Simulation summary

r²SCAN+D3(BJ) run on phosphorus trifluoride (space group P6_3), at a pressure of 4 GPa (remark: doubtful) finished: hole effective mass (harmonic mean over directions) = 5.582 mₑ
LAK run on CsInS2 (space group R-3m) (remark: doubtful) finished: hole effective mass (harmonic mean over directions) = 0.831 mₑ
r2SCAN run on SNF3 (space group Pnma), at a pressure of 2 GPa finished: hole effective mass (harmonic mean over directions) = 2.649 mₑ
r²SCAN+D3(BJ) run on Ca2PbCl6 (space group P-31m) finished: hole effective mass (harmonic mean over directions) = 1.299 mₑ, G_Hill = 9.14 GPa, Young's modulus E in the Hill approximation = 23.45 GPa, elastic stiffness c11 = 47.82 GPa, elastic stiffness c12 = 14.11 GPa
r2SCAN run on Mg2PbZnSe4 (space group Pm) (remark: doubtful) finished: hole effective mass (harmonic mean over directions) = 0.506 mₑ
PBEsol run on K4CuCl5 (space group R3m) finished: hole effective mass (harmonic mean over directions) = 3.756 mₑ
MVS run on PbHg3STe3 (space group Pmm2) finished: hole effective mass (harmonic mean over directions) = 1.407 mₑ
r²SCAN+D3(BJ) run on Lu3Cu3SeS5 (space group P31m) finished: hole effective mass (harmonic mean over directions) = 0.650 mₑ
LDA run on beta-beryllium oxide finished: hole effective mass (harmonic mean over directions) = 1.201 mₑ
PBEsol+D3(BJ) run on Cu2CdSiS2Se2 (space group C2) finished: hole effective mass (harmonic mean over directions) = 0.336 mₑ
HSE06+D3(BJ) run on C14H6Br2O2 (space group P-1), at 4 GPa (remark: doubtful) finished: hole effective mass (harmonic mean over directions) = 4.058 mₑ
PBEsol run on MgCd2Sn2O5 (space group Cm) finished: hole effective mass (harmonic mean over directions) = 1.339 mₑ
r²SCAN+D3(BJ) run on W2MoSe6 (space group P-6m2) finished: hole effective mass (harmonic mean over directions) = 0.909 mₑ
PBEsol run on PbSiO3 (space group Pm-3m) finished: hole effective mass (harmonic mean over directions) = 0.461 mₑ
PBEsol run on B2 cesium bromide, -2.4% equibiaxial strain in (110) (remark: doubtful) finished: hole effective mass (harmonic mean over directions) = 1.009 mₑ
r2SCAN run on RbKNaBi (space group P63mc) finished: hole effective mass (harmonic mean over directions) = 0.641 mₑ, median of the energy distribution of optical transitions = 2.620 eV
r2SCAN run on cubic silicon nitride, ε_[110] = +1.6%, uniaxial finished: hole effective mass (harmonic mean over directions) = 0.738 mₑ, strain energy Es = 4.176 meV per atom, tension-positive uniaxial stress = 10.22 GPa
PBEsol run on Y2CuAgSe4 (space group Pm), +2.4% equibiaxial strain in (001) finished: hole effective mass (harmonic mean over directions) = 0.368 mₑ, strain energy Es = 8.672 meV per atom, mean in-plane normal stress in the tension-positive convention = 2.434 GPa
r2SCAN run on MnCd7SeTe7 (space group Pmm2) finished: hole effective mass (harmonic mean over directions) = 0.215 mₑ, largest local magnetic moment (spin contribution) = 4.435 μ_B
LDA run on AlN (space group F-43m), at 9 GPa (remark: doubtful) finished: hole effective mass (harmonic mean over directions) = 0.712 mₑ
r²SCAN+rVV10 run on Ge4Sb2S7 (space group R-3m) (remark: doubtful) finished: hole effective mass (harmonic mean over directions) = 0.227 mₑ
r2SCAN run on HfGe2Si3N8 (space group Pm) (remark: doubtful) finished: hole effective mass (harmonic mean over directions) = 1.423 mₑ
r²SCAN+D3(BJ) run on NaLiV2Se3S (space group C2/m), +3% equibiaxial strain in (001) finished: hole effective mass (harmonic mean over directions) = 1.251 mₑ, strain energy Es = 14.44 meV per atom, mean in-plane normal stress in the tension-positive convention = 4.300 GPa
r2SCAN run on Pb2MgSn3S6 (space group C2/m) finished: hole effective mass (harmonic mean over directions) = 0.169 mₑ